With ωB97X-D3(BJ), we obtain for the homogeneous gas reaction in which Mo(C6H6)(CO)2 oxidatively adds SiH2Cl2 to afford MoH(SiHCl2)(C6H6)(CO)2 a Hirshfeld stockholder charge of the first reactant's molybdenum atom of 0.32 e, a Si–H bond length (reacting bond, second reactant) of 1.47 Å, a BO_Mayer(Si–H) of the reacting bond in reactant 2 of 0.94 and a q(Si) (Hirshfeld, second reactant) of 0.35 e.